Simulation summary

- BaSrBiInO₆ in P4₂/nnm, no. 134: r2SCAN field gradient Vzz (Ba) -13.4 ×10²¹ V/m², field gradient's asymmetry (Ba) 0.50, quadrupole coupling size (Ba) 76.3 MHz, highest NQR line (Ba) 39.7 MHz, field gradient Vzz (Bi) 1.07 ×10²¹ V/m², field gradient's asymmetry (Bi) 0.79
- YRu₂Ga₂C in P4/mmm, no. 123: r2SCAN electrons per atom (filled shells, Ga 4p) 2.2, band centre from the Fermi level (filled shells, Ga 4p) -3.63 eV, electrons per atom (filled shells, C 2p) 3.1, band centre from the Fermi level (filled shells, C 2p) -5.25 eV
- C₈H₇KO₂S in P2₁/c, no. 14: r2SCAN+rVV10 electrons per atom (filled shells, K 3p) 6.0, band centre from the valence band top (filled shells, K 3p) -12.45 eV, electrons per atom (filled shells, H 1s) 0.7, band centre from the valence band top (filled shells, H 1s) -5.86 eV, electrons per atom (filled shells, C 2p) 2.7, band centre from the valence band top (filled shells, C 2p) -5.25 eV
- Sc₂Hf₂Zr₃ in C2/m, no. 12: r2SCAN absorption of a small sphere in water (400 to 700 nm) 14 μm²/μm³, absorption of a small sphere in water (700 to 1350 nm) 5.5 μm²/μm³
- NaTl₃(SeO₄)₂ in P3̄m1, no. 164: r2SCAN shifted to the HSE06 gap refractive index at 589 nm (across c) 1.96, refractive index at 589 nm (along c) 2.00
- HfVInC in P-6m2: r2SCAN net moment 0.00 μB per atom
- Sc2CoNi in Fm-3m: r2SCAN log moment slope with log volume 1.67, hydrostatic bulk modulus 105 GPa
- LiBiF₄ in I4₁/a, no. 88: r2SCAN shear modulus 26.6 GPa, Young's modulus 71.7 GPa, Poisson ratio 0.35, density 6.22 g/cm³, hydrostatic bulk modulus 77.3 GPa, universal anisotropy index 0.81
- LaTa₄Ge₂ in Cmmm, no. 65: r2SCAN volume 19.9 Å³ per atom
- PdSnSe₄ in P2/m, no. 10, 119Sn Mössbauer spectrum: r2SCAN+rVV10 isomer shift against CaSnO3 or SnO2 (Sn) 1.51 mm/s, quadrupole splitting (Sn) 0.38 mm/s, field gradient Vzz (Sn) -4.50 ×10²¹ V/m², field gradient's asymmetry (Sn) 0.34
- Na₂ZrMo₃O₁₂ in C2/c, no. 15: r2SCAN shifted to the HSE06 gap refractive index at 589 nm (along b) 2.14, refractive index at 589 nm (at 38° from a) 2.20, refractive index at 589 nm (at 24° from c) 2.23
- MgRu₂Si in Fm3̄m, no. 225: r2SCAN nearest neighbours (Mg–Ru) 2.58 Å, nearest neighbours (Ru–Si) 2.58 Å